DFT results

At the DFT-r2SCAN level, ordered Cd0.5Zn0.5O in P3m1 shows an electron band mass of 0.10 m_0.
At the MACE-MPA-0 (machine-learned potential) level, Hf3Zr2CN4 in R3m shows a C44 of 164.4 GPa, a Poisson's ratio (Hill) of 0.260, an isotropic aggregate V_P of 6.534 km s⁻¹, a polycrystalline transverse sound velocity of 3.723 km s⁻¹ and an elastic-constant Debye temperature T_D of 537.8 K.
At the PBE+D3(BJ) level, CdI2-type MgBr2 in P-3m1 shows a lowest optical phonon frequency at Γ (imaginary shown as negative) of 93.99 cm⁻¹ and an average high-frequency dielectric constant of 3.449.
At the DFT-HSE06 level, a sheet of MnI2 shows a largest local magnetic moment (spin contribution) of 4.644 μ_B.